DFT-PBEsol predicts that the point defect V_Cs^× in Cs2LiInCl6 (space group Fm-3m, no. 225) (30-atom host supercell) has an average outward movement of the atoms coordinating the defect site of 0.034 Å and a maximum displacement of a host atom from its unrelaxed position of 0.130 Å. DFT-PBE gives the point defect V_Ag^× (site 2 of 2) in Ag3O4 (space group P21/c, no. 14) (28-atom host supercell) a D(E) averaged from about 0.4 eV below to about 0.4 eV above EF of 0.321 states/eV per atom. HSE06@PBE predicts that a two-dimensional crystal of ZnPbCl6 has a theoretical electronic band gap of 3.02 eV. DFT-PBE gives a (100) slab of epsilon-Ag3Sn (4.9 Å thick) a surface energy of 0.59 J/m2. optB88-vdW gives a (010) slab of ordered Ta0.25Nb0.75As0.25P0.75 (space group Cm, no. 8) (8.4 Å thick) a workfunction of 4.82 eV. DFT (LDA) predicts that a two-dimensional crystal of MoSeTe (space group P-3m1, no. 164) (N = 2 layers) has an orientationally averaged effective hole mass (harmonic average) of 0.731 m0. DFT-HSE06 gives ordered Hf0.75Zr0.25O2 (space group Pmm2, no. 25) a theoretical largest gap near EF of 6.112 eV and a theoretical occupied-unoccupied gap of 6.112 eV. DFT (LDA) gives the (11-20) surface of TiBi2AlO6 (space group R-3) (5.5 Å film) an electron affinity (EA) of 3.82 eV. MACE-MPA-0 (machine-learned potential) gives a (110) slab of TaTi (space group Pm-3m, no. 221) (6.9 Å thick) a surface energy of 1.79 J/m2. MACE-MPA-0 (machine-learned potential) gives Sc2PdPtSb2 (space group P-4m2, no. 115) a bulk modulus B0 of 104 GPa. DFT-PBEsol gives CdSnO3 (space group C2/m, no. 12) a formation enthalpy of -1.41 eV/atom. rev-vdW-DF2 gives a two-dimensional crystal of ordered GeS0.5Se0.25Te0.25 (space group Pm, no. 6) (1 monolayer) a formation enthalpy of -0.18 eV/atom. DFT (LDA) predicts that ScGe2SbS5 (space group P3m1) (remark: doubtful) has an effective mass of electrons of 0.73 m0. DFT-PBE predicts that a (100) slab of Ti3NbN4 (space group I4/mmm, no. 139) (10.7 Å thick) has a mean distance to the closest neighbouring atom of 2.089 Å, a distance between the top and bottom atomic planes of the slab of 8.862 Å and a minimum distance between any two atoms of 2.022 Å. DFT-PBEsol gives a (110) slab of face-centered cubic Au (4.3 Å thick) a mean distance to the closest neighbouring atom of 2.792 Å, a distance between the top and bottom atomic planes of the slab of 2.761 Å and a minimum distance between any two atoms of 2.761 Å. r²SCAN+D3(BJ) gives a two-dimensional crystal of SnSSe (space group P21/m, no. 11) (N = 3 layers) a theoretical direct band gap of 1.215 eV.